First-principles data

* Sr2P in #166, (10-11)-oriented surface, film thickness 11.2 Å: BLYP (remark: doubtful: it includes the strain energy of another functional's geometry) surface energy 0.35 J/m²
* Ca4IrO6 in R-3c, Ag substituting for Ir, 1 in 4: HSE06 calculated gap between filled and empty levels 0.077 eV, largest spin moment on one atom 1.096 μB
* Sr3MgAg8 in #8, neutral silver vacancy (VAg) (site 2 of 4), 36-site supercell: r²SCAN mean outward shift of the defect site's first shell of neighbours 0.041 Å, largest shift of a host atom 0.099 Å
* Cr3Si in Pm-3n, Sb substituting for Cr, 1 in 24: TM density of states within about 0.4 eV of the Fermi level 0.735 states/eV per atom
* Hf3MnN in #63: BEEF-vdW (remark: doubtful: it includes the strain energy of another functional's geometry) formation energy -0.77 eV per atom
* LaBiO4 in #15, (001)-oriented surface, film thickness 10.3 Å: HSE06 surface energy 0.97 J/m²
* ordered Sr2Pd3ZnAl3.5Ga0.5 in #121: PBEsol calculated band gap 0.00 eV
* CsRbNiCl5 in #44: PBEsol longitudinal speed of sound in a polycrystal 2.600 km/s, transverse speed of sound in a polycrystal 1.423 km/s, elastic Debye temperature 152.2 K, hole mass (harmonic mean over directions) 1.801 m_e
* YInSn in #156, (11-20)-oriented surface, film thickness 6.9 Å: TASK density of states within about 0.2 eV of the Fermi level 0.490 states/eV per atom
* SrAuSi in #194, neutral silicon-on-gold antisite defect (SiAu), 24-site supercell: PBEsol (remark: doubtful) density of states within about 0.4 eV of the Fermi level 0.443 states/eV per atom
* SrO4Cl2, nanosheet: MS0 ionization potential 5.19 eV
* Na2TiTeO6 in #146: HSE06 formation energy -2.05 eV per atom
* CaY2Cu in #123, gold replacing copper (AuCu), substitution level 1/8: PBEsol substitution energy -1.29 eV
* ordered Rb1.5Na0.5RuO4 in #164, neutral ruthenium vacancy (VRu), 42-site supercell: r²SCAN net spin moment of the cell 16 μB
* ordered W0.5Mo0.5O3 in #6, nanosheet, 1 layer thick: rev-vdW-DF2 formation energy -2.12 eV per atom
* MoPtPd, film with its surfaces parallel to the (110) planes, film thickness ~11 Å, plane indexed on the ordered lattice, Au replacing the outermost Pd atoms: HSEsol calculated band gap 0.00 eV